First-principles data

short-circuited V/PbZr0.5Ti0.5O3/V heterostructure (tetragonal P4mm film, all layers (001)-oriented), 16 cation planes thick, ending in (Zr,Ti)O2 below and PbO above, ordered alloy, bcc V strained to fit the film, single domain, polarized toward the top interface, at the interface that the polarization points toward by r2SCAN+rVV10 (remark: not checked against measurements; the electrode is strained by up to 5.3%) → number of contacts per unit area between film O and electrode V atoms 3.1 per nm², minimum d(O–V) across the interface (film O, electrode V) 1.96 Å, mean interfacial bond length between film O and electrode V 1.96 Å, number of contacts per unit area between film Pb and electrode V atoms 18.9 per nm², minimum d(Pb–V) across the interface (film Pb, electrode V) 2.69 Å, mean interfacial bond length between film Pb and electrode V 3.05 Å
short-circuited VN(111)/wz-Zn0.67Mg0.33O(0001)/VN(111) heterostructure with each electrode terminated by its V plane, 8 cation planes thick, ordered alloy with zigzag chains of the rarer cation, rock-salt VN strained to fit the film, single domain, at the interface that the polarization points toward by r2SCAN+rVV10 (remark: not checked against measurements; an electrode reconstructed; an interface reacted; the film reconstructed here) → number of contacts per unit area between film O and electrode V atoms 33.0 per nm², minimum d(O–V) across the interface (film O, electrode V) 1.98 Å, mean interfacial bond length between film O and electrode V 2.03 Å, number of contacts per unit area between film Mg and electrode V atoms 11.0 per nm², minimum d(Mg–V) across the interface (film Mg, electrode V) 2.96 Å, mean interfacial bond length between film Mg and electrode V 2.99 Å